Task: estimate the r²SCAN+U result for FeAs2O6 [P-31m].
Answer: magnetic moment 0.00 μB/atom

Q: What does r2SCAN meta-GGA give for NaPrMo2O8 [I-4] (remark: 4f moments left out)?
A: The magnetic moment is 0.00 μB/atom.

Task: estimate the r²SCAN+rVV10 result for Sc5Cu4Ag [P4/mmm].
Answer: magnetic moment 0.00 μB/atom

Task: estimate the r2SCAN meta-GGA result for BaCuSi [P213].
Answer: magnetic moment 0.00 μB/atom

Task: estimate the HSE06 hybrid DFT result for LuAl3SiC4 [P3m1].
Answer: magnetic moment 0.00 μB/atom

Task: estimate the r2SCAN meta-GGA result for CuPtPSe2 [Cmc21].
Answer: magnetic moment 0.00 μB/atom

Task: estimate the r2SCAN meta-GGA result for NiPt4 [I4/m].
Answer: magnetic moment 0.50 μB/atom

Q: What does r²SCAN+rVV10 give for Hf4CdGa10Al [P4mm]?
A: The magnetic moment is 0.00 μB/atom.

Task: estimate the r2SCAN meta-GGA result for Ag16Ta15MoO48 [P1].
Answer: magnetic moment 0.00 μB/atom

Task: estimate the r2SCAN meta-GGA result for La2Ni4GeP3 [P4mm].
Answer: magnetic moment 0.00 μB/atom

Q: What does r2SCAN meta-GGA give for BiCrO3 [Pnma]?
A: The magnetic moment is 0.00 μB/atom.
In experiments on BiCrO3 (C2/c), the saturation moment per atom is 0.01 μB (in a saturating field, approximate weak net moment of antiferromagnet, below 120 K).

Task: estimate the r2SCAN meta-GGA result for CaAg6Si2 [P4/mmm].
Answer: magnetic moment 0.00 μB/atom

Task: estimate the r2SCAN meta-GGA result for SmCuGe [P63/mmc] (remark: 4f moments left out).
Answer: magnetic moment 0.00 μB/atom

Task: estimate the revTPSS result for Rh4Ga13 [C2/m].
Answer: magnetic moment 0.00 μB/atom

Task: estimate the r²SCANh result for Ag8Cd16Al7SbS32 [I-42m].
Answer: magnetic moment 0.00 μB/atom

Q: What does r²SCANh give for 2H-LiTaS2 [P63/mmc]?
A: The magnetic moment is 0.00 μB/atom.

Q: What does r2SCAN meta-GGA give for SrCaTi2O6 [Cmcm]?
A: The magnetic moment is 0.00 μB/atom.

Task: estimate the r2SCAN meta-GGA result for Ge2AsTe6 [C2/c].
Answer: magnetic moment 0.00 μB/atom

Q: What does r²SCANh give for Zn8Ta7O24(AsO4) [Cm]?
A: The magnetic moment is 0.00 μB/atom.

Task: estimate the r2SCAN meta-GGA result for HoThCo4 [F-43m] (remark: 4f moments left out).
Answer: magnetic moment 0.52 μB/atom

Q: What does r²SCAN+U+rVV10 give for V6O13 (hexavanadium tridecaoxide) [C2/m] (remark: the magnetic order is undecided)?
A: The magnetic moment is 0.21 μB/atom.

Task: estimate the r²SCAN+rVV10 result for NaAlTe2 [I-42d].
Answer: magnetic moment 0.00 μB/atom

Task: estimate the HSE06 hybrid DFT result for Gd3Ga5O12 (gadolinium gallium garnet) [Ia-3d] (remark: the magnetic order is undecided).
Answer: magnetic moment 0.00 μB/atom

Task: estimate the PBE0 result for MgAl2GeN4 [I-42m].
Answer: magnetic moment 0.00 μB/atom

Q: What does r²SCAN+rVV10 give for LiSr2Rh [R3m]?
A: The magnetic moment is 0.00 μB/atom.

Task: estimate the r2SCAN meta-GGA result for LaAg [Pnma].
Answer: magnetic moment 0.00 μB/atom

Task: estimate the r2SCAN meta-GGA result for Tl2SnSb [P4mm].
Answer: magnetic moment 0.00 μB/atom

Task: estimate the r2SCAN meta-GGA result for ErFe3Ge2 [P63/mmc] (remark: 4f moments left out; the magnetic order is undecided).
Answer: magnetic moment 0.00 μB/atom

Q: What does r2SCAN meta-GGA give for TiF (titanium monofluoride) [Fm-3m]?
A: The magnetic moment is 0.00 μB/atom.

Q: What does r2SCAN meta-GGA give for layered LiMoO2 [R-3m]?
A: The magnetic moment is 0.00 μB/atom.

Task: estimate the r2SCAN meta-GGA result for Ni7Ge4 [Cmcm].
Answer: magnetic moment 0.00 μB/atom

Task: estimate the r2SCAN meta-GGA result for PrPdSn [P-62m] (remark: 4f moments left out).
Answer: magnetic moment 0.00 μB/atom